Calculated properties

DFT (r2SCAN) gives rhombohedral Ca₃Mg₂Zn₇ (R3̄m) a ΔEf of -0.24 eV per atom.

DFT (r2SCAN) gives orthorhombic Ca₅Al (Cmmm) a ΔEf of -0.03 eV per atom.

DFT (r2SCAN) predicts that rhombohedral AgInS₂ (R3m) has a ΔEf of -0.52 eV per atom.

DFT (r2SCAN) predicts that monoclinic Co₃Ni₂Rh₂ (C2/m) has a ΔEf of 0.01 eV per atom.

DFT (r2SCAN) gives La2CuIrO6 (P21/c) a ΔEf of -2.30 eV per atom.

DFT (r2SCAN) predicts that Ni3Pt2Cu2 (C2/m) has a ΔEf of -0.06 eV per atom.

DFT (r2SCAN) gives rhombohedral La₃Mg₂Al₇ (R3̄m) a ΔEf of -0.42 eV per atom.

DFT (r2SCAN) predicts that SrHfP2 (R3m) has a ΔEf of -1.32 eV per atom.

DFT (r2SCAN) predicts that tetragonal MgNi₅Ga₄ (P4/mmm) has a ΔEf of -0.34 eV per atom.

r2SCAN+rVV10 predicts that C12H12Br2Cl2CuN2 (P-1) has a ΔEf of -0.12 eV per atom.

DFT (r2SCAN) gives monoclinic La₈Ir₄In (C2/m) a ΔEf of -0.67 eV per atom.

r2SCAN+rVV10 predicts that rhombohedral ordered Cs₀.₆₂₅Rb₀.₃₇₅Cl (R3̄m) has a ΔEf of -2.29 eV per atom.

DFT (r2SCAN) predicts that Sc3Pd2Ag3 (P-62m) has a ΔEf of -0.54 eV per atom.

DFT (r2SCAN) predicts that YPd4As2 (Cmmm) has a ΔEf of -0.70 eV per atom.

DFT (r2SCAN) gives Mg4PdZn2 (R-3m) a ΔEf of -0.25 eV per atom.

DFT (r2SCAN) gives trigonal RbPaNb₂O₈ (P3̄m1) a ΔEf of -3.02 eV per atom.

r2SCAN+rVV10 predicts that monoclinic Ce₅CmP₆ (C2/m) has a ΔEf of -1.72 eV per atom.

DFT (r2SCAN) predicts that In3Sn (Immm) has a ΔEf of 0.07 eV per atom.

r2SCAN+rVV10 predicts that monoclinic K₂CaCeSe₄ (P2/m) has a ΔEf of -1.89 eV per atom.

DFT (r2SCAN) predicts that Ce4OS6 (P63mc) has a ΔEf of -2.47 eV per atom.

r2SCAN+rVV10 gives tetragonal YSnSe (I4/mmm) a ΔEf of -1.41 eV per atom.

r2SCAN+rVV10 gives rhombohedral Tl₄Tb₃TmS₈ (R3̄m) a ΔEf of -1.74 eV per atom.

DFT (r2SCAN) gives Rb3Sc(AsO4)2 (P-3m1) a ΔEf of -2.17 eV per atom.

r2SCAN+rVV10 gives C8H4O4Zn (P21/c) a ΔEf of -0.52 eV per atom.

DFT (r2SCAN) gives cubic GdYbCd₂ (Fm3̄m) a ΔEf of -0.38 eV per atom.

r2SCAN+rVV10 gives monoclinic K₂HfBr₆ (P2₁/c) a ΔEf of -1.83 eV per atom.

DFT (r2SCAN) predicts that monoclinic Cu₂O₂F (C2/c) has a ΔEf of -0.93 eV per atom.

DFT (r2SCAN) gives tetragonal Sc₂MgAg (P4/mmm) a ΔEf of -0.15 eV per atom.

DFT (r2SCAN) predicts that orthorhombic K₃TbGe₃O₈(OH)₂ (Pnma) has a ΔEf of -2.10 eV per atom.

r2SCAN+rVV10 predicts that Sr3Sc2Bi4 (C2/m) has a ΔEf of -0.93 eV per atom.

DFT (r2SCAN) gives orthorhombic SrYMg₆ (Amm2) a ΔEf of -0.03 eV per atom.

r2SCAN+rVV10 predicts that Rb3GaSe3 (C2/m) has a ΔEf of -1.26 eV per atom.